DFT results

According to rVV10, a nanosheet of Sb2Te5 (C2/m) (2L) has an E_vac − E_CBM of 4.52 eV.